Relaxed structures from a DFT study of N on O's site near the interface of amorphous HfO2 on amorphous InGaZn4O7

They can include metastable forms and reference structures, such as a clean host or a free molecule. Learned potentials proposed many of the starting structures, and made any amorphous part.

A periodic cell (Ga11Hf40In11NO156Zn44, charge -1), relaxed in r2SCAN:
263
Lattice="11 0 0 0 11 0 0 0 26.5684" pbc="T T T"
O 4.438 8.606 0.102
O 10.962 7.09 0.554
O 2.995 6.465 0.651
In 1.333 2.505 0.914
O 6.814 8.997 0.912
O 9.723 9.453 0.854
Zn 7.347 7.13 1.117
Zn 0.129 10.811 1.141
O 6.196 5.564 1.311
O 1.91 9.969 1.289
Zn 2.898 8.369 1.391
Zn 5.87 1.823 1.485
O 1.324 4.513 1.502
O 5.181 10.987 1.506
In 8.035 10.557 1.582
Zn 4.427 5.962 1.967
Zn 3.317 0.076 2.099
N 10.841 1.501 2.094
Zn 10.165 7.914 2.179
O 7.717 1.469 2.342
O 2.693 1.876 2.454
Zn 5.566 9.175 2.481
O 5.351 3.325 2.574
O 8.877 4.121 2.712
Zn 6.931 4.365 2.701
Ga 9.296 2.338 2.782
O 8.423 7.259 2.797
O 4.276 7.812 2.821
Zn 1.451 5.173 3.262
O 3.43 5.457 3.644
O 7.063 9.965 3.58
Zn 0.982 1.799 3.67
In 3.706 3.218 3.748
O 0.101 6.513 3.678
O 10.268 9.183 3.918
O 3.993 10.562 3.974
In 9.028 5.707 4.136
Zn 5.791 0.248 4.361
O 1.694 3.498 4.465
Ga 3.679 7.125 4.515
Zn 8.214 8.692 4.452
O 9.796 1.879 4.613
O 7.06 4.9 4.641
O 2.204 8.356 4.584
Zn 10.099 10.976 4.67
Ga 0.408 7.965 4.781
O 5.021 2.064 5.029
O 1.281 0.307 5.102
Ga 2.746 10.054 5.163
Zn 6.344 3.376 5.479
O 8.255 7.21 5.686
O 5.037 7.405 5.711
Zn 1.006 4.658 5.944
O 10.012 4.967 5.892
Zn 9.512 3.079 6.127
Zn 6.509 6.157 6.106
O 8.883 10.402 6.11
O 2.276 6.051 6.386
O 6.004 10.861 6.375
Ga 1.164 1.361 6.636
O 0.068 7.953 6.582
Zn 5.357 9.008 6.75
Zn 4.659 1.304 6.766
O 7.713 2.444 6.791
Ga 7.681 0.518 6.934
O 5.332 4.518 6.896
O 3.321 9.549 6.878
O 0.422 2.987 6.964
In 9.453 6.581 7.333
O 2.837 1.168 7.416
Zn 10.17 9.578 7.353
Zn 3.68 5.285 7.481
Zn 1.93 7.602 7.603
O 0.133 0.273 7.726
O 7.618 5.534 7.988
In 6.577 3.649 8.418
O 6.34 8.353 8.353
O 5.22 2.017 8.51
Ga 2.658 10.466 8.457
Zn 0.636 3.896 8.735
O 10.681 5.586 8.749
O 7.703 0.27 8.752
O 9.403 8.399 8.761
O 2.595 4.14 8.924
O 3.507 6.892 8.873
O 1.493 9.062 8.859
Zn 3.311 2.352 9.211
Ga 0.239 0.932 9.449
Zn 4.625 8.367 9.454
Zn 5.75 0.542 9.616
In 6.721 6.461 9.616
O 4.196 10.26 9.594
O 2.039 0.767 9.846
O 10.663 2.598 9.826
In 7.706 9.345 9.803
O 5.351 4.886 10.051
In 10.954 8.947 10.308
Zn 8.273 1.353 10.432
O 7.37 3.115 10.414
O 10.109 10.881 10.399
In 3.299 5.504 10.462
Ga 10.271 5.924 10.482
O 8.42 6.123 10.893
O 6.046 7.999 10.866
O 4.07 2.098 11.05
O 0.527 7.117 11.097
O 6.902 10.988 11.1
Zn 5.577 3.344 11.37
O 8.933 8.868 11.507
In 3.331 10.983 11.529
Zn 8.407 4.266 11.643
O 10.409 4.553 11.732
Zn 10.758 2.627 11.783
O 1.589 9.79 11.932
O 2.278 4.597 12.086
O 3.712 6.883 12.116
Zn 2.065 7.95 12.187
O 9.077 1.594 12.308
Zn 9.413 10.623 12.257
Zn 2.735 2.668 12.395
Zn 8.301 7.389 12.559
Ga 5.167 7.945 12.586
O 4.713 9.736 12.591
Zn 6.381 10.778 12.949
O 1.014 1.818 12.968
Zn 0.564 5.448 13.074
O 5.141 4.008 13.17
O 6.549 7.021 13.428
O 3.709 0.931 13.466
O 8.175 4.099 13.567
Zn 3.482 5.122 13.614
Zn 1.053 10.854 13.691
O 6.539 1.613 13.792
O 1.394 7.112 13.793
Ga 8.272 2.269 13.884
O 9.552 6.659 13.886
O 10.212 9.964 13.884
Zn 6.476 5.08 13.987
Zn 10.75 8.115 14.345
O 7.171 9.585 14.284
O 2.945 3.201 14.39
O 10.93 4.262 14.632
Zn 4.079 10.258 14.607
Hf 4.8 2.233 14.681
O 4.523 8.205 14.729
O 2.188 9.709 14.883
Hf 1.13 2.683 14.985
O 9.33 1.524 15.194
Hf 9.279 5.248 15.344
O 3.115 5.747 15.437
Hf 2.588 7.705 15.438
Hf 8.75 10.318 15.381
Hf 6.512 7.84 15.541
O 0.991 0.841 15.591
O 7.265 5.885 15.616
O 4.763 0.687 16.026
O 5.102 3.76 16.039
O 8.474 8.338 16.118
O 8.198 3.743 16.233
O 0.654 7.936 16.17
O 7.532 0.463 16.534
O 10.255 9.989 16.631
O 1.833 3.299 16.804
Hf 1.317 10.27 16.869
O 5.388 6.575 17.021
O 5.879 9.105 17.015
Hf 3.387 4.619 17.124
O 9.821 6.017 17.117
Hf 8.73 2.056 17.246
O 2.91 8.779 17.197
Hf 6.608 4.711 17.385
Hf 10.11 8.019 17.483
Hf 5.849 0.074 17.672
O 1.954 0.692 18.079
O 10.257 3.506 18.064
Hf 4.473 7.921 18.204
O 10.171 1.023 18.299
O 7.25 2.873 18.348
O 2.973 6.225 18.295
Hf 0.914 2.296 18.524
O 4.891 4.268 18.5
O 7.695 5.804 18.738
O 0.34 9.385 18.657
O 8.749 8.666 18.914
O 7.518 0.313 18.997
O 4.743 9.877 18.978
O 5.087 1.487 19.203
O 2.326 3.798 19.202
Hf 9.579 5.103 19.188
O 0.275 6.828 19.294
Hf 9.371 10.599 19.58
O 5.646 7.413 19.832
Hf 4.192 3.224 20.092
Hf 1.845 5.668 20.078
Hf 7.224 1.994 20.343
Hf 7.671 7.686 20.305
O 8.672 3.633 20.386
Hf 1.087 8.777 20.385
O 0.659 1.99 20.527
O 2.775 7.569 20.579
O 2.405 10.313 20.568
Hf 4.363 10.971 20.565
O 10.972 4.662 20.725
O 9.002 1.12 20.853
O 8.994 6.398 20.934
O 5.898 3.418 21.11
O 10.893 10.344 21.064
O 3.345 1.667 21.202
O 3.57 4.991 21.175
O 8.361 9.51 21.279
O 6.174 0.513 21.425
Hf 10.043 2.736 21.575
Hf 4.695 7.381 21.67
Hf 1.602 0.701 21.88
O 4.714 9.443 21.898
O 10.964 7.99 22.056
O 6.714 7.984 22.16
O 1.414 5.95 22.304
Hf 10.228 5.893 22.481
O 5.739 5.877 22.621
O 7.839 2.53 22.651
Hf 6.597 10.042 22.731
O 10.851 1.151 22.946
Hf 9.893 9.858 22.855
O 1.755 3.253 23.002
Hf 6.543 4.07 22.985
O 1.684 9.72 23.022
Hf 2.968 4.689 23.136
O 10.308 3.949 23.194
O 8.275 5.484 23.429
O 3.562 7.269 23.355
Hf 1.532 7.721 23.479
O 8.296 10.889 23.55
O 4.627 3.483 23.651
O 2.366 0.986 23.819
O 8.839 8.261 23.782
Hf 7.123 7.074 24.098
O 5.747 0.581 24.23
Hf 0.56 2.427 24.525
O 10.956 6.697 24.465
O 6.072 8.885 24.499
Hf 7.756 1.508 24.653
O 10.813 9.612 24.708
Hf 4.043 1.908 24.903
Zn 9.164 4.135 24.898
O 2.483 5.643 24.869
O 7.204 3.583 24.968
O 9.547 2.102 25.085
Hf 1.868 10.415 25.074
O 5.615 6.092 25.233
O 2.152 8.368 25.305
Hf 3.931 7.144 25.462
O 2.39 2.865 25.684
Hf 9.859 8.084 25.659
O 3.701 0.034 25.773
O 0.002 4.092 25.754
O 8.19 6.991 25.912
O 0.772 0.837 25.986
Hf 5.597 10.193 26.06
O 7.337 0.374 26.298
Zn 5.946 4.401 26.28
O 5.163 2.599 26.384
Hf 1.12 5.624 26.423

A periodic cell (Ga11Hf40In11NO156Zn44, net moment 1 μB), relaxed in r2SCAN:
263
Lattice="11 0 0 0 11 0 0 0 26.5684" pbc="T T T"
O 4.407 8.604 0.137
O 10.953 7.096 0.555
O 2.968 6.469 0.662
In 1.424 2.513 0.868
O 6.785 8.983 0.915
O 9.712 9.463 0.858
Zn 7.334 7.114 1.111
Zn 0.163 10.756 1.107
O 6.171 5.554 1.313
Zn 5.86 1.798 1.45
Zn 2.878 8.35 1.436
O 1.32 4.491 1.497
O 1.876 9.936 1.475
O 5.137 10.978 1.528
In 8.011 10.526 1.586
N 10.77 1.52 1.952
Zn 4.417 5.99 1.974
Zn 3.302 0.053 2.182
Zn 10.165 7.908 2.174
O 7.699 1.441 2.372
Zn 5.546 9.152 2.493
O 2.56 1.839 2.55
O 5.315 3.284 2.551
Ga 9.236 2.363 2.731
O 8.837 4.127 2.693
Zn 6.869 4.374 2.716
O 8.418 7.253 2.787
O 4.259 7.802 2.869
Zn 1.472 5.197 3.239
O 3.444 5.44 3.64
O 7.058 9.951 3.575
Zn 0.941 1.895 3.73
O 0.102 6.507 3.664
In 3.711 3.222 3.779
O 10.265 9.167 3.902
O 3.999 10.581 4.024
In 9.024 5.709 4.129
Zn 5.807 0.245 4.365
Zn 8.212 8.677 4.434
O 10.016 1.887 4.473
O 1.709 3.548 4.477
O 7.059 4.899 4.633
Ga 3.65 7.084 4.581
O 2.198 8.358 4.587
Zn 10.169 10.931 4.705
Ga 0.407 7.956 4.772
O 5.039 2.069 5.031
O 1.275 0.306 5.103
Ga 2.743 10.041 5.182
Zn 6.369 3.371 5.494
O 8.27 7.206 5.677
O 5.047 7.396 5.73
Zn 1.031 4.71 5.95
O 10.034 4.963 5.868
Zn 9.574 3.069 6.113
Zn 6.521 6.156 6.115
O 8.922 10.425 6.1
O 2.349 6.095 6.321
O 6.026 10.854 6.373
O 0.083 7.948 6.576
Ga 1.191 1.355 6.655
O 7.789 2.425 6.711
Zn 4.685 1.299 6.765
Zn 5.372 9.002 6.755
Ga 7.702 0.511 6.936
O 0.451 2.994 6.937
O 5.345 4.508 6.89
O 3.312 9.516 6.893
In 9.463 6.588 7.333
O 2.864 1.151 7.41
Zn 10.202 9.579 7.371
Zn 3.706 5.307 7.488
Zn 1.982 7.655 7.572
O 0.123 0.299 7.725
O 7.623 5.542 7.977
In 6.579 3.671 8.433
O 6.355 8.358 8.357
O 5.249 2.022 8.498
Ga 2.674 10.468 8.473
O 7.716 0.282 8.749
Zn 0.65 3.893 8.731
O 10.685 5.575 8.733
O 9.41 8.402 8.755
O 1.476 9.089 8.845
O 2.61 4.15 8.896
O 3.51 6.905 8.861
Zn 3.332 2.365 9.209
Ga 0.249 0.935 9.458
Zn 4.642 8.37 9.465
Zn 5.758 0.557 9.632
In 6.739 6.474 9.62
O 4.209 10.264 9.598
O 2.053 0.782 9.84
O 10.679 2.606 9.822
In 7.718 9.356 9.806
O 5.358 4.897 10.036
In 10.96 8.95 10.32
Zn 8.285 1.363 10.431
O 7.38 3.127 10.409
O 10.112 10.886 10.396
In 3.3 5.516 10.457
Ga 10.287 5.923 10.471
O 8.437 6.129 10.884
O 6.058 8.008 10.87
O 4.091 2.103 11.037
O 0.552 7.112 11.073
O 6.917 10.995 11.099
Zn 5.587 3.359 11.373
O 8.948 8.87 11.505
In 3.335 10.989 11.533
Zn 8.42 4.277 11.645
O 10.421 4.559 11.727
Zn 10.772 2.636 11.784
O 1.59 9.795 11.922
O 2.292 4.596 12.077
O 3.72 6.893 12.104
Zn 2.074 7.957 12.18
O 9.087 1.605 12.301
Zn 9.418 10.632 12.256
Zn 2.752 2.67 12.396
Zn 8.308 7.394 12.557
Ga 5.172 7.953 12.593
O 4.718 9.746 12.589
Zn 6.387 10.784 12.949
O 1.025 1.824 12.968
Zn 0.566 5.453 13.075
O 5.146 4.016 13.168
O 6.557 7.024 13.424
O 3.714 0.946 13.457
O 8.181 4.107 13.565
Zn 3.486 5.126 13.613
Zn 1.052 10.866 13.692
O 6.544 1.619 13.786
O 1.396 7.118 13.781
Ga 8.276 2.276 13.876
O 9.558 6.663 13.883
O 10.216 9.971 13.882
Zn 6.482 5.086 13.986
Zn 10.753 8.122 14.339
O 7.174 9.587 14.282
O 2.953 3.211 14.394
O 10.934 4.267 14.633
Zn 4.082 10.266 14.604
Hf 4.807 2.24 14.68
O 4.527 8.207 14.717
O 2.191 9.721 14.879
Hf 1.139 2.692 14.987
O 9.325 1.525 15.188
Hf 9.284 5.256 15.346
O 3.115 5.756 15.435
Hf 2.587 7.713 15.427
Hf 8.751 10.323 15.378
Hf 6.515 7.843 15.537
O 0.991 0.853 15.597
O 7.268 5.891 15.617
O 4.764 0.688 16.018
O 5.108 3.767 16.037
O 8.475 8.343 16.118
O 8.201 3.752 16.231
O 0.653 7.937 16.162
O 7.535 0.462 16.541
O 10.257 9.995 16.628
O 1.836 3.31 16.811
Hf 1.317 10.275 16.868
O 5.382 6.569 17.018
O 5.876 9.102 17.013
Hf 3.39 4.631 17.12
O 9.82 6.02 17.124
Hf 8.733 2.062 17.232
O 2.909 8.775 17.19
Hf 6.605 4.71 17.381
Hf 10.107 8.024 17.475
Hf 5.846 0.069 17.668
O 1.948 0.695 18.085
O 10.252 3.509 18.069
Hf 4.471 7.919 18.199
O 10.159 1.025 18.3
O 7.245 2.859 18.336
O 2.972 6.223 18.311
Hf 0.909 2.3 18.523
O 4.888 4.262 18.501
O 7.687 5.803 18.742
O 0.341 9.381 18.651
O 8.753 8.657 18.922
O 7.499 0.285 19.006
O 4.735 9.874 18.974
O 5.088 1.484 19.211
O 2.315 3.793 19.224
Hf 9.568 5.102 19.191
O 0.277 6.826 19.314
Hf 9.361 10.597 19.572
O 5.637 7.409 19.835
Hf 4.187 3.222 20.092
Hf 1.841 5.664 20.086
Hf 7.208 1.979 20.323
Hf 7.661 7.68 20.303
O 8.65 3.626 20.386
Hf 1.073 8.764 20.382
O 0.632 1.988 20.526
O 2.758 7.564 20.604
O 2.393 10.305 20.562
Hf 4.353 10.963 20.563
O 10.947 4.66 20.744
O 8.983 1.109 20.854
O 8.978 6.391 20.943
O 5.895 3.404 21.116
O 10.878 10.334 21.06
O 3.33 1.661 21.193
O 3.577 4.998 21.186
O 8.346 9.505 21.289
O 6.161 0.507 21.435
Hf 10.012 2.729 21.578
Hf 4.686 7.366 21.67
Hf 1.582 0.701 21.849
O 4.702 9.433 21.897
O 10.951 7.977 22.066
O 6.703 7.975 22.166
O 1.407 5.937 22.312
Hf 10.221 5.881 22.475
O 5.739 5.868 22.641
O 7.855 2.521 22.675
Hf 6.584 10.03 22.727
Hf 9.875 9.852 22.849
O 10.839 1.144 22.952
O 1.75 3.261 22.992
Hf 6.544 4.056 22.981
O 1.66 9.71 23.007
Hf 2.972 4.689 23.144
O 10.305 3.929 23.212
O 8.274 5.473 23.443
O 3.56 7.26 23.361
Hf 1.529 7.705 23.471
O 4.627 3.472 23.642
O 8.279 10.873 23.569
O 2.353 0.989 23.795
O 8.829 8.251 23.786
Hf 7.107 7.062 24.097
O 5.729 0.58 24.24
Hf 0.548 2.447 24.5
O 10.957 6.697 24.48
O 6.046 8.876 24.512
Hf 7.757 1.5 24.661
O 10.791 9.633 24.719
Hf 4.055 1.878 24.864
Zn 9.147 4.13 24.906
O 2.472 5.653 24.875
O 7.188 3.569 24.98
Hf 1.844 10.415 25.014
O 9.545 2.087 25.118
O 5.598 6.095 25.25
O 2.149 8.391 25.294
Hf 3.917 7.152 25.472
O 2.396 2.876 25.634
Hf 9.847 8.08 25.648
O 3.667 0.012 25.764
O 10.994 4.086 25.763
O 8.181 6.988 25.916
O 0.801 0.843 26.035
Hf 5.564 10.179 26.069
O 7.29 0.392 26.332
Zn 5.912 4.392 26.272
O 5.119 2.591 26.379
Hf 1.103 5.63 26.415

A periodic cell (Ga11Hf40In11NO156Zn44, charge +1), relaxed in r2SCAN:
263
Lattice="11 0 0 0 11 0 0 0 26.5684" pbc="T T T"
O 4.418 8.601 0.138
O 10.952 7.096 0.56
O 2.969 6.473 0.669
In 1.338 2.524 0.867
O 6.77 8.971 0.946
O 9.72 9.463 0.866
Zn 7.338 7.11 1.13
Zn 0.145 10.795 1.127
O 6.174 5.55 1.325
O 1.9 9.96 1.338
Zn 2.883 8.355 1.444
Zn 5.896 1.79 1.459
O 1.308 4.505 1.496
O 5.147 10.977 1.516
In 8.02 10.508 1.607
N 10.817 1.51 2.042
Zn 4.416 5.999 1.99
Zn 3.295 0.076 2.13
Zn 10.158 7.907 2.182
O 7.725 1.445 2.336
O 2.589 1.853 2.508
O 5.336 3.273 2.548
Zn 5.527 9.15 2.531
O 8.842 4.119 2.707
Zn 6.884 4.367 2.728
Ga 9.268 2.352 2.763
O 8.412 7.256 2.792
O 4.236 7.796 2.883
Zn 1.46 5.19 3.241
O 3.441 5.419 3.635
O 7.048 9.961 3.583
Zn 0.914 1.887 3.69
O 0.097 6.513 3.662
In 3.707 3.213 3.764
O 10.255 9.179 3.907
O 3.988 10.577 3.979
In 9.025 5.717 4.137
Zn 5.784 0.246 4.376
O 1.697 3.522 4.462
Zn 8.216 8.722 4.494
O 9.955 1.9 4.554
O 7.055 4.891 4.632
Ga 3.609 7.053 4.622
O 2.184 8.368 4.565
Zn 10.165 10.95 4.716
Ga 0.398 7.965 4.77
O 5.029 2.073 5.026
O 1.274 0.319 5.087
Ga 2.737 10.05 5.159
Zn 6.368 3.365 5.509
O 8.254 7.201 5.679
O 5.044 7.395 5.722
Zn 1.036 4.71 5.936
O 10.036 4.978 5.875
Zn 9.564 3.087 6.14
Zn 6.513 6.155 6.12
O 8.893 10.389 6.088
O 2.377 6.111 6.267
O 6.011 10.859 6.373
Ga 1.183 1.375 6.634
O 0.083 7.946 6.575
O 7.769 2.431 6.734
Zn 4.677 1.31 6.768
Zn 5.362 9 6.751
Ga 7.696 0.508 6.93
O 0.464 3.021 6.942
O 5.346 4.521 6.886
O 3.304 9.52 6.873
In 9.46 6.593 7.34
O 2.853 1.156 7.395
Zn 10.209 9.585 7.371
Zn 3.704 5.318 7.489
Zn 1.984 7.676 7.555
O 0.087 0.331 7.696
O 7.62 5.544 7.977
In 6.577 3.673 8.436
O 6.35 8.359 8.352
O 5.234 2.033 8.501
Ga 2.67 10.482 8.456
O 7.708 0.284 8.743
Zn 0.647 3.903 8.737
O 10.687 5.587 8.738
O 9.406 8.407 8.75
O 3.49 6.918 8.848
O 1.454 9.117 8.818
O 2.61 4.167 8.889
Zn 3.318 2.375 9.207
Ga 0.237 0.945 9.437
Zn 4.637 8.375 9.454
Zn 5.755 0.559 9.619
In 6.738 6.479 9.621
O 4.2 10.27 9.587
O 2.042 0.794 9.825
O 10.673 2.614 9.821
In 7.717 9.361 9.8
O 5.349 4.908 10.032
In 10.958 8.958 10.312
Zn 8.28 1.369 10.426
O 7.373 3.133 10.412
O 10.108 10.893 10.383
In 3.292 5.528 10.452
Ga 10.288 5.932 10.474
O 8.435 6.135 10.885
O 6.049 8.017 10.865
O 4.077 2.112 11.04
O 6.91 0 11.091
O 0.554 7.125 11.068
Zn 5.58 3.366 11.369
O 8.945 8.878 11.502
In 3.328 10.999 11.518
Zn 8.421 4.282 11.643
O 10.422 4.566 11.73
Zn 10.774 2.64 11.779
O 1.588 9.806 11.919
O 2.293 4.601 12.079
O 3.714 6.901 12.101
Zn 2.068 7.966 12.178
Zn 9.424 10.639 12.247
O 9.087 1.609 12.295
Zn 2.75 2.677 12.402
Zn 8.304 7.401 12.553
Ga 5.168 7.96 12.585
O 4.712 9.757 12.589
Zn 6.391 10.787 12.939
O 1.023 1.835 12.977
Zn 0.572 5.452 13.075
O 5.147 4.02 13.168
O 6.55 7.031 13.421
O 3.703 0.951 13.456
O 8.185 4.112 13.568
Zn 3.493 5.137 13.607
Zn 1.052 10.877 13.69
O 6.543 1.621 13.781
O 1.391 7.123 13.779
Ga 8.274 2.28 13.865
O 9.55 6.672 13.884
O 10.215 9.982 13.88
Zn 6.486 5.092 13.981
Zn 10.747 8.131 14.324
O 7.166 9.591 14.281
O 2.96 3.216 14.398
O 10.941 4.277 14.641
Zn 4.081 10.27 14.591
Hf 4.813 2.245 14.681
O 4.52 8.217 14.716
O 2.189 9.733 14.879
Hf 1.143 2.7 14.993
O 9.318 1.532 15.184
Hf 9.286 5.263 15.342
O 3.118 5.764 15.433
Hf 2.58 7.72 15.419
Hf 8.744 10.334 15.369
Hf 6.512 7.846 15.528
O 0.982 0.864 15.608
O 7.268 5.896 15.617
O 4.764 0.685 16.01
O 5.119 3.769 16.039
O 8.469 8.351 16.115
O 8.208 3.764 16.241
O 0.644 7.958 16.154
O 7.531 0.469 16.54
O 10.241 10.011 16.633
O 1.848 3.313 16.82
Hf 1.308 10.275 16.864
O 5.379 6.561 17.019
O 5.872 9.099 17.009
Hf 3.401 4.636 17.113
O 9.821 6.024 17.129
Hf 8.738 2.064 17.222
O 2.901 8.767 17.191
Hf 6.609 4.715 17.38
Hf 10.091 8.031 17.459
Hf 5.844 0.063 17.66
O 1.947 0.686 18.09
O 10.26 3.509 18.075
Hf 4.468 7.918 18.193
O 10.155 1.029 18.311
O 7.247 2.853 18.332
O 2.973 6.215 18.32
Hf 0.917 2.296 18.526
O 4.892 4.256 18.504
O 0.328 9.379 18.646
O 7.693 5.811 18.761
O 8.754 8.644 18.93
O 7.497 0.268 19.004
O 4.734 9.868 18.974
O 5.092 1.478 19.213
O 2.317 3.78 19.244
Hf 9.577 5.096 19.196
O 0.286 6.821 19.337
Hf 9.361 10.587 19.568
O 5.633 7.398 19.832
Hf 4.188 3.212 20.088
Hf 1.853 5.658 20.087
Hf 7.207 1.967 20.3
Hf 7.66 7.648 20.291
O 8.649 3.614 20.387
Hf 1.069 8.749 20.368
O 0.634 1.975 20.533
O 2.76 7.558 20.616
O 2.396 10.289 20.569
Hf 4.356 10.952 20.564
O 10.95 4.65 20.752
O 8.976 1.099 20.857
O 8.976 6.372 20.97
O 5.899 3.383 21.121
O 10.879 10.32 21.061
O 3.332 1.649 21.198
O 3.599 5.005 21.189
O 8.344 9.496 21.297
O 6.168 0.498 21.434
Hf 10.013 2.713 21.575
Hf 4.691 7.353 21.664
Hf 1.587 0.684 21.852
O 4.713 9.417 21.897
O 10.963 7.968 22.067
O 6.71 7.952 22.16
O 1.415 5.926 22.32
Hf 10.244 5.877 22.478
O 5.767 5.853 22.646
O 7.875 2.514 22.702
Hf 6.607 10.007 22.699
Hf 9.887 9.829 22.847
O 10.846 1.139 22.957
O 1.775 3.262 23.015
Hf 6.537 4.032 22.972
O 1.665 9.713 23.026
Hf 2.994 4.704 23.147
O 10.331 3.914 23.211
O 3.569 7.224 23.363
O 8.293 5.433 23.493
Hf 1.543 7.707 23.468
O 8.291 10.851 23.58
O 4.634 3.467 23.653
O 2.365 0.982 23.805
O 8.845 8.217 23.774
Hf 7.113 7.056 24.1
O 5.742 0.59 24.248
Hf 0.571 2.435 24.498
O 10.977 6.689 24.486
O 6.066 8.87 24.505
Hf 7.744 1.462 24.665
O 10.797 9.614 24.721
Hf 4.045 1.875 24.869
Zn 9.146 4.095 24.871
O 2.495 5.627 24.894
O 7.18 3.542 24.997
Hf 1.849 10.406 25.047
O 9.535 2.121 25.123
O 5.609 6.087 25.258
O 2.165 8.374 25.291
Hf 3.92 7.136 25.481
O 2.414 2.847 25.671
Hf 9.857 8.073 25.653
O 3.686 0.015 25.766
O 0.015 4.071 25.76
O 8.167 7.013 25.929
O 0.765 0.837 25.998
Hf 5.574 10.169 26.058
O 7.31 0.354 26.332
Zn 5.928 4.402 26.284
O 5.176 2.589 26.386
Hf 1.107 5.633 26.415
